At the r²SCAN ΔSCF level, C on As's site next to Te on As's site in CuAu-I ordered InGaAs2 (P-4m2) (In and Ga in alternate (001) planes (the real alloy is mostly random), charge 0, atom: Te with 2 Ga at 2.74 to 2.85 Å and 2 In at 2.84 Å, part of the defect) (remark: such values missed their lab check, which had only other elements; one k-point can split like atoms by about 0.3 eV) shows a Te 3d core-level binding energy shift relative to substitutional Te on the As site in charge state +1 of -0.33 eV, a Te 3d initial-state CLS vs. Te_As (q = +1) of -0.32 eV and a final-state relaxation contribution to the Te 3d BE shift (reference: Te on the As sublattice at charge +1) of -0.01 eV.
At the PBEsol ΔSCF on r²SCAN geometries level, a Pb_Cd center in CdTe (charge 0, atom: Te with 3 Cd at 2.83 Å and 1 Pb at 3.10 Å, 3.1 Å from the defect) (remark: such values missed their lab check, which had only other elements) shows a ΔE_B(Te 3d) relative to the perfect crystal of -0.22 eV.